Computed values

GGA-PBEsol predicts that Ag at the coincidence interface of Rh(111) with Al-terminated α-Al2O3(0001) (one solute atom per 0.75 nm², matched at 3:1 surface cells, rotated by 30°, Al2O3 strained by -2.2% and -2.2%) (remark: not checked against measurements; an idealized interface, with no sites tried inside the Al2O3; the cell's two interfaces act on each other across the thin layer) has a segregation energy from a substitutional site in bulk Rh (negative if bound) (most stable site) of -0.37 eV.
r²SCAN gives Nb segregant at the O-terminated Rh(111)/SiO2(0001) coincidence interface (SiO2 as α-quartz) (substituting for Rh 1.4 Å from the interface plane, towards the SiO2, one solute atom per 0.81 nm², matched at 13:4 surface cells, rotated by 13.9°, SiO2 strained by -1.5% and -1.5%) (remark: not checked against measurements; an idealized interface, with no sites tried inside the SiO2; may depend strongly on the coverage) a segregation energy from a substitutional site in bulk Rh (negative if bound) of -2.36 eV.